{"formula": "bare Al(111)", "case": "ordered monolayer of the phosphonic acid C18H39O3P (R-PO(OH)2 → RPO3* + H2, R = octadecyl), 3.63 molecules per nm², 1 per cell", "xc": "rev-vdW-DF2", "remark": "not checked against measurements; a thicker slab binds a little more weakly", "average reaction energy per adsorbate (uncoated surface and gas as reference, negative = favourable) [eV]": -4.64, "area-normalized reaction energy with respect to the uncoated substrate and the vapor (negative values favorable) [eV/nm²]": -16.8}
{"formula": "(111) face of bare rhodium", "case": "ordered monolayer of the thiol C2H6S (R-SH → RS* + ½ H2, R = ethyl), 4.02 molecules per square nanometre, with 1 in the computational cell", "xc": "optB88-vdW on rev-vdW-DF2 geometries", "remark": "not checked against measurements", "average reaction energy per adsorbate (uncoated surface and gas as reference, negative = favourable) [eV]": -2.05}
{"formula": "(001) face of bare monoclinic ZrO2", "case": "ordered monolayer of the sulfonic acid C4H10O3S (R-SO3H → RSO3* + H*, R = butyl, H* on a surface anion), 3.73 molecules per square nanometre, with 1 in the computational cell", "xc": "optB88-vdW on rev-vdW-DF2 geometries", "remark": "not checked against measurements; the surface may rebuild to a lower form", "average reaction energy per adsorbate (uncoated surface and gas as reference, negative = favourable) [eV]": -3.21}
{"formula": "unfunctionalized RuAl(110)", "case": "ordered monolayer of the sulfonic acid C6H6O3S (R-SO3H → RSO3* + ½ H2, R = phenyl), 3.99 molecules per square nanometre, with 2 in the computational cell", "xc": "optB88-vdW on rev-vdW-DF2 geometries", "remark": "not checked against measurements; r2SCAN+rVV10's magnetism here may be an artefact", "average reaction energy per adsorbate (uncoated surface and gas as reference, negative = favourable) [eV]": -2.22}